First-principles data

1. GaIn₂B₂P₄N [Imm2, orthorhombic]: PET-MAD-S 1.6 (machine-learned potential) formation energy -0.12 eV per atom
2. Zr₂Sn [I4/mcm, tetragonal]: r²SCAN formation energy -0.51 eV per atom